Calculated properties

r²SCAN gives SrCa<sub>3</sub>Pt (space group Cmmm) a V/N of 35.3 Å3/atom.